Lu6Cr3Th11O40 [P-42m]; DFT (r2SCAN); net spin moment 0.00 μB per atom
ThB12 [Fm-3m, no. 225]; DFT (r2SCAN); net spin moment 0.00 μB per atom